DFT results

monoclinic Y4TeSe3At4 (No. 8)
functional: DD-r2SCANH+SOC
calculated VBM–CBM gap: 2.52 eV

cubic Cs2AgIrCl6 (No. 225)
functional: PBEsol
calculated VBM–CBM gap: 0.44 eV

tetragonal WPtAg (No. 129), +1.2% (001) biaxial strain
functional: HSEsol
calculated VBM–CBM gap: 0.00 eV

rhombohedral CuAlS2 (copper aluminum disulfide) (No. 166)
functional: HSE06
calculated VBM–CBM gap: 2.55 eV
experiment: CuAlS2 (chalcopyrite, I-42d): band gap = 3.5 eV (298 K)

Nb8Ga (Fmmm)
functional: mBEEF
calculated VBM–CBM gap: 0.00 eV

tetragonal Mg2LaSi2 (No. 123)
functional: r2SCAN
calculated VBM–CBM gap: 0.00 eV

tetragonal AlB4N5 (No. 119), under 5 GPa
functional: TM
calculated VBM–CBM gap: 3.21 eV

rhombohedral RbAg2RhF6 (No. 148), +0.8% (11-20) biaxial strain
functional: r2SCANh
calculated VBM–CBM gap: 3.24 eV